Computed values

With r2SCAN+rVV10 with HSE06 band edges, we obtain for a WTeS/PdS2 van der Waals heterostructure (remark: this method failed a lab check: barrier for holes) a VBO (PdS2 − WTeS) of -0.184 eV.
Calculations on GaS on SnSb2Te4 with r2SCAN+rVV10 with HSE06 band edges (remark: this method failed a lab check: barrier for holes) yield a VBO (SnSb2Te4 − GaS) of 1.79 eV.
With r2SCAN+rVV10 with HSE06 band edges, we obtain for GeSe on HfNI (remark: this method failed a lab check: barrier for holes) a VBO (HfNI − GeSe) of -0.271 eV.
With r2SCAN+rVV10 with HSE06 band edges, we obtain for a PtSeS/MoxW1−xTe2 (x = 0.25) van der Waals heterostructure (remark: this method failed a lab check: barrier for holes) a VBO (Mo0.25W0.75Te2 − PtSeS) of 1.73 eV.
Calculations on a HfSSe/MoSSe van der Waals heterostructure with r2SCAN+rVV10 with HSE06 band edges (remark: this method failed a lab check: barrier for holes) yield a VBO (MoSSe − HfSSe) of 0.585 eV.
With r2SCAN+rVV10 with HSE06 band edges, we obtain for a MoTeSe/MoSe2 van der Waals heterostructure (remark: this method failed a lab check: barrier for holes) a VBO (MoSe2 − MoTeSe) of 0.131 eV.
With r2SCAN+rVV10 with HSE06 band edges, we obtain for a SbI3/BiOBr van der Waals heterostructure (remark: this method failed a lab check: barrier for holes) a VBO (BiOBr − SbI3) of -1.49 eV.
Calculations on a MoSeTe/PtSeS van der Waals heterostructure with r2SCAN+rVV10 with HSE06 band edges (remark: this method failed a lab check: barrier for holes) yield a VBO (PtSeS − MoSeTe) of -1.52 eV.
Calculations on MoTeS on WSSe with r2SCAN+rVV10 with HSE06 band edges (remark: this method failed a lab check: barrier for holes) yield a VBO (WSSe − MoTeS) of 0.950 eV.
With r2SCAN+rVV10 with HSE06 band edges, we obtain for a SnO/MoSe2 van der Waals heterostructure (remark: this method failed a lab check: barrier for holes) a VBO (MoSe2 − SnO) of 0.574 eV.
Calculations on a PbO/MoTe2 van der Waals heterostructure with r2SCAN+rVV10 with HSE06 band edges (remark: this method failed a lab check: barrier for holes) yield a VBO (MoTe2 − PbO) of 0.382 eV.
Calculations on a MgI2/PtSSe van der Waals heterostructure with r2SCAN+rVV10 with HSE06 band edges (remark: this method failed a lab check: barrier for holes) yield a VBO (PtSSe − MgI2) of 0.784 eV.
With r2SCAN+rVV10 with HSE06 band edges, we obtain for a PtTeSe/MoxW1−xSe2 (x = 0.25) van der Waals heterostructure (remark: this method failed a lab check: barrier for holes) a VBO (Mo0.25W0.75Se2 − PtTeSe) of 0.259 eV.
Calculations on a MgI2/PbFI van der Waals heterostructure with r2SCAN+rVV10 with HSE06 band edges (remark: this method failed a lab check: barrier for holes) yield a VBO (PbFI − MgI2) of -0.146 eV.
With r2SCAN+rVV10 with HSE06 band edges, we obtain for a MoSSe/HfSe2 van der Waals heterostructure (remark: this method failed a lab check: barrier for holes) a VBO (HfSe2 − MoSSe) of -0.269 eV.
Calculations on a LaOI/GaTe van der Waals heterostructure with r2SCAN+rVV10 with HSE06 band edges (remark: this method failed a lab check: barrier for holes) yield a VBO (GaTe − LaOI) of 1.37 eV.